First-principles data

| Formula | Space group | System | Functional | Result |
|---|---|---|---|---|
| ZrTi | Pm-3m | at 10 GPa | LDA | density of electronic states g(E) within roughly 0.2 eV on either side of the Fermi level 1.805 states/eV per atom; Fermi-surface average of vF 3.544 10⁵ m/s |
| 2H-Ag | - | - | r²SCAN | lowest optical-branch frequency at the BZ center (negative for an imaginary mode) 68.03 1/cm |